First-principles data

* Sn2Co2Th [P4/nmm, tetragonal]: DFT-r2SCAN D_calc 9.79 g cm⁻³, energy relative to the most stable decomposition products 89 meV atom⁻¹, cohesive energy 4.64 eV/atom, N(EF) 0.57 per eV per atom
* Ir2Ba4O9 [P321, trigonal], double counting: fixed, kelvin: 600: r2SCAN+DMFT at 600 K with a fixed double counting, paramagnetic Eg (DMFT, paramagnetic) 0.0 eV, largest long-lived local moment along one axis in paramagnetic DMFT 1.12 Bohr magnetons, largest equal-time local moment along one axis in DMFT 1.73 Bohr magnetons
* Rh6FeB3 [Cmc21, orthorhombic]: DFT-r2SCAN formation energy from the elements -0.3 eV/atom
* CdMgSeS [P3m1, trigonal]: the RPA on a reaction (on r2SCAN's orbitals) RPA energy released on O2 uptake 5.97 eV per molecule
* Co5Ti2SiB2 [P4/mbm, tetragonal]: DFT-r2SCAN magnetic moment per atom 0.3 μ_B/atom
* marokite (Mn2CaO4): r2SCAN+U formation energy from the elements -2.5 eV/atom
* RbPb2F5 [Immm], (013) surface: r2SCAN+rVV10 ionization potential 6.4 eV
* FeCoB [Fmmm], (021) surface: DFT-r2SCAN WF 4.6 eV